We ran GGA-PBEsol on monoclinic ordered InGa0.5Al0.5O3 [Cm, No. 8] and found that its electron effective mass is 0.21 m_e.
We ran LAK on trigonal ScGaBN3 [P-3m1, No. 164] and found that its electron effective mass is 0.93 m_e.
When hexagonal ordered Sr0.5Ca0.5O [P-6m2, No. 187] (uniaxially strained by +1% along [1-100]) is calculated with PBE+D3 (remark: doubtful), the electron effective mass is 0.73 m_e.
We ran GGA-PBE on orthorhombic zinc germanium nitride [Pna21, No. 33] ((001) in-plane biaxial strain of +1.5%) and found that its electron effective mass is 0.17 m_e.
When orthorhombic TaNbO5 [Pmm2, No. 25] is calculated with GGA-PBE, the electron effective mass is 0.66 m_e.
When TaVSe5 [Pm] (+2% biaxial strain in the (001) plane, other dimensions held) is calculated with LDA (remark: doubtful: the gap is so narrow that the bands may be inverted), the electron effective mass is 1.74 m_e.
We ran GFN1-xTB (tight binding) on rhombohedral HfSi2N4 [R3m, No. 160] ((11-20) in-plane biaxial strain of -3%) and found that its electron effective mass is 2.47 m_e.
We ran GGA-PBEsol on lonsdaleite silicon and found that its electron effective mass is 0.27 m_e. Measurements on Si (phase not stated) find an electron mass of 0.19 m_e (light electrons (smaller of two masses)).
When Ba2BiSbO6 [Fm-3m] (-1% uniaxial strain along [111]) is calculated with GGA-PBE (remark: doubtful), the electron effective mass is 0.31 m_e.
We ran PBE+D3(BJ) on trigonal ordered SnS0.5Se1.5 [P-3m1, No. 164] (uniaxially strained by -1% along [1-100]) and found that its electron effective mass is 0.29 m_e.
When cubic zinc oxide (ZnO) [F-43m, No. 216] ((111) in-plane biaxial strain of -1.5%) is calculated with LDA, the electron effective mass is 0.13 m_e. Measurements on unstrained ZnO (P63mc) find an electron mass of 0.27 m_e (mean value).
We ran GGA-PBE on HgZnSn2O6 [R3] (+2.4% biaxial strain in the (0001) plane, other dimensions held) and found that its electron effective mass is 0.10 m_e.
We ran GGA-PBEsol on orthorhombic Ba4Ti2PtO10 [Cmce, No. 64] (uniaxially strained by +3% along [010]) (remark: doubtful) and found that its electron effective mass is 1.51 m_e.
When rhombohedral InB2P3 [R3, No. 146] is calculated with PBE+D3, the electron effective mass is 0.37 m_e.
We ran rev-vdW-DF2 on monoclinic MoSeTe [Pm, No. 6] (remark: doubtful) and found that its electron effective mass is 0.60 m_e.
We ran GFN1-xTB (tight binding) on trigonal ordered MoSe0.5S1.5 [P3m1, No. 156] ((0001) in-plane biaxial strain of +0.8%) (remark: doubtful: it relaxed to a cell whose proportions differ from the given one's by over 8%) and found that its electron effective mass is 0.79 m_e.
We ran LDA on Ba2AlTaO6 [Fm-3m] and found that its electron effective mass is 0.81 m_e.
When hexagonal InAlO3 [P63/mmc, No. 194] (under an applied pressure of 3 GPa) is calculated with PBE+D3, the electron effective mass is 0.27 m_e.
When Ge2ZrTiO6 [Amm2] is calculated with GGA-PBE (remark: doubtful), the electron effective mass is 1.33 m_e.
When trigonal ordered Mg2Ge0.5Si0.5O4 [P3m1, No. 156] is calculated with LDA, the electron effective mass is 0.42 m_e.
We ran GGA-PBE on a 2D form of SnGePCl (remark: doubtful: the k-points may have missed a band edge, or a crossing of bands) and found that its electron effective mass is 0.49 m_e.
We ran r²SCAN on KH2PO3Te [Cm] (+2.4% uniaxial strain along [010]) and found that its electron effective mass is 0.66 m_e.
We ran GGA-PBEsol on tetragonal ordered Ca0.5Sr0.5SnO3 [P4/mmm, No. 123] (under an applied pressure of 6 GPa) and found that its electron effective mass is 0.23 m_e.
When Sn4S5Se3 [Cm] (-2% biaxial strain in the (001) plane) is calculated with GGA-PBEsol, the electron effective mass is 0.35 m_e.
When rhombohedral CaCdF4 [R-3m, No. 166] ((10-10) in-plane biaxial strain of +1.5%) is calculated with LDA, the electron effective mass is 0.54 m_e.
When rock-salt SrO [Fm-3m] is calculated with r²SCAN, the electron effective mass is 0.51 m_e. Measurements on it find an electron mass of 0.77 m_e (polaron, Hall mobility).
When tetragonal Ga2Al2B3As7 [I-4m2, No. 119] (under an applied pressure of 10 GPa) is calculated with PBE+D3 (remark: doubtful), the electron effective mass is 0.64 m_e.
When zinc-blende aluminum arsenide is calculated with WC, the electron effective mass is 0.32 m_e. Experiment gives it an electron mass of 0.71 m_e (zinc blende, density-of-states).
We ran GGA-PBE on orthorhombic YSc2N3 [Cmcm, No. 63] (uniaxially strained by -2.25% along [010]) and found that its electron effective mass is 0.37 m_e.
We ran r²SCAN on In2O3 [C2/m] (+1% biaxial strain in the (100) plane) and found that its electron effective mass is 0.18 m_e. In experiments on unstrained In2O3 (Ia-3), the electron mass is 0.3 m_e (crystalline).
When InGaO3 [R3c] (+3% biaxial strain in the (11-20) plane) is calculated with GLLB-SC, the electron effective mass is 0.22 m_e.
When tetragonal ordered Rb0.6Na0.4Br [I4/mmm, No. 139] is calculated with r²SCAN, the electron effective mass is 0.39 m_e.